DFT results

optB88-vdW predicts that AlAs2B (P3m1) has an average DOS within approximately ±0.4 eV of the Fermi level of 0.288 states/eV per atom.
HSEsol gives CdHgAsBr (R3m) (-1.2% uniaxial strain along [0001]) a theoretical VBM–CBM gap of 0.00 eV.
LDA gives BiSb (R3m) (+4.5% uniaxial strain along [0001]) a mean atomic volume of 32.0 A^3/atom.
MACE-MPA-0 (machine-learned potential) predicts that CaMg4Y (F-43m) has a minimum optical phonon frequency ω_min at the Γ point (imaginary modes negative) of 102.0 cm⁻¹.